Ti₂CN (space group P4/mmm) / LDA / near-Fermi-level density of states (DOS, window half-width ≈ 0.2 eV) 0.302 states/eV per atom / average Fermi velocity 6.155 10⁵ m/s
ZrTe2 (space group P-3m1), +2% biaxial strain in the (0001) plane / PBE+D3(BJ) / near-Fermi-level density of states (DOS, window half-width ≈ 0.2 eV) 0.310 states/eV per atom / average Fermi velocity 4.784 10⁵ m/s / strain energy 5.852 meV per atom / average in-plane stress (tensile positive) 1.605 GPa
PdHg2Zn (space group Pmm2), +3% biaxial strain in the (001) plane / PBE / near-Fermi-level density of states (DOS, window half-width ≈ 0.2 eV) 0.340 states/eV per atom / average in-plane stress (tensile positive) 1.517 GPa
Ta2Nb3C5 (space group C2/m) / PBEsol / near-Fermi-level density of states (DOS, window half-width ≈ 0.2 eV) 0.332 states/eV per atom
TiTa intermetallic (space group P6̄m2) / SCAN / near-Fermi-level density of states (DOS, window half-width ≈ 0.2 eV) 1.325 states/eV per atom / average Fermi velocity 3.529 10⁵ m/s
Au2CuAl (space group I-4m2) / r2SCAN+rVV10 / near-Fermi-level density of states (DOS, window half-width ≈ 0.2 eV) 0.242 states/eV per atom / average Fermi velocity 9.802 10⁵ m/s
ordered Ge₀.₇₅Sn₀.₂₅ (space group P4̄m2), -2.4% [110] uniaxial strain / PBE / near-Fermi-level density of states (DOS, window half-width ≈ 0.2 eV) 0.064 states/eV per atom / strain energy 3.251 meV per atom / uniaxial tensile stress (negative in compression) -1.525 GPa
niobium zirconium nitride Nb₂ZrN₃ (space group I4/mmm) / PBEsol / near-Fermi-level density of states (DOS, window half-width ≈ 0.2 eV) 0.417 states/eV per atom
WCo2 (space group P-3m1) / MS2 / near-Fermi-level density of states (DOS, window half-width ≈ 0.2 eV) 0.667 states/eV per atom / average Fermi velocity 4.595 10⁵ m/s / spin polarisation near the Fermi level 18.17 % / largest single-site spin moment (m_max) 1.531 Bohr magnetons
calcium iridium oxide Ca₂Ir₂O₅ (space group P4/mmm), in the Sr₂Ir₂O₅ lattice / PBEsol / near-Fermi-level density of states (DOS, window half-width ≈ 0.2 eV) 0.913 states/eV per atom
CsCl-type AgMg / r2SCAN / near-Fermi-level density of states (DOS, window half-width ≈ 0.2 eV) 0.268 states/eV per atom / average Fermi velocity 13.27 10⁵ m/s / polarization-averaged intraband plasma energy 8.644 eV / product of resistivity and electron mean free path, averaged over directions 9.215 10⁻¹⁶ Ω m²
ruthenium chromium nitride RuCrN₂ (space group P3m1) / PBEsol / near-Fermi-level density of states (DOS, window half-width ≈ 0.2 eV) 0.445 states/eV per atom / spin polarisation near the Fermi level -11.47 % / largest single-site spin moment (m_max) 1.542 Bohr magnetons
ordered IrPtGe₀.₅Si₁.₅ (space group Pm), -1% (001) biaxial strain / r2SCAN / near-Fermi-level density of states (DOS, window half-width ≈ 0.2 eV) 0.135 states/eV per atom / strain energy 3.450 meV per atom / average in-plane stress (tensile positive) -3.683 GPa
HfTi3Si4 (space group Pm) / revPBE / near-Fermi-level density of states (DOS, window half-width ≈ 0.2 eV) 0.312 states/eV per atom
GeBeSeTe (space group P6̄m2) / LDA / near-Fermi-level density of states (DOS, window half-width ≈ 0.2 eV) 0.197 states/eV per atom
W₃Ge₂Si₄ (space group Fmm2), +1.6% (010) biaxial strain / PBEsol (remark: doubtful) / near-Fermi-level density of states (DOS, window half-width ≈ 0.2 eV) 0.157 states/eV per atom
Ti2MoFe (space group P2/m) / PBE / near-Fermi-level density of states (DOS, window half-width ≈ 0.2 eV) 1.124 states/eV per atom / average Fermi velocity 3.107 10⁵ m/s / spin polarisation near the Fermi level -2.00 % / largest single-site spin moment (m_max) 0.939 Bohr magnetons
BaCaNb2O6 (space group Imm2) / PBEsol / near-Fermi-level density of states (DOS, window half-width ≈ 0.2 eV) 0.261 states/eV per atom
tantalum tungsten nitride Ta₂WN₃ (space group R32) / revPBE / near-Fermi-level density of states (DOS, window half-width ≈ 0.2 eV) 0.377 states/eV per atom
tantalum tungsten chromium phosphide TaWCr₂P₄ (space group Amm2) / optB88-vdW / near-Fermi-level density of states (DOS, window half-width ≈ 0.2 eV) 0.435 states/eV per atom
MnCoPt₄Al₂ intermetallic (space group R3̄m), under 5 GPa / LDA / near-Fermi-level density of states (DOS, window half-width ≈ 0.2 eV) 0.964 states/eV per atom / spin polarisation near the Fermi level -55.55 % / largest single-site spin moment (m_max) 3.499 Bohr magnetons
tantalum molybdenum sulfide TaMoS₄ (space group Pm) / r2SCAN+rVV10 / near-Fermi-level density of states (DOS, window half-width ≈ 0.2 eV) 0.403 states/eV per atom
MoRhNi₂ intermetallic (space group P3m1) / PBEsol / near-Fermi-level density of states (DOS, window half-width ≈ 0.2 eV) 1.321 states/eV per atom / average Fermi velocity 2.587 10⁵ m/s / polarization-averaged intraband plasma energy 5.028 eV / ħω_p,ab 5.478 eV / free-carrier plasma energy in the c direction 3.978 eV / product of resistivity and electron mean free path, averaged over directions 7.068 10⁻¹⁶ Ω m²
Ti₂CGe (space group P6₃/mmc), in the Ti₂CSn lattice / PBE / near-Fermi-level density of states (DOS, window half-width ≈ 0.2 eV) 0.509 states/eV per atom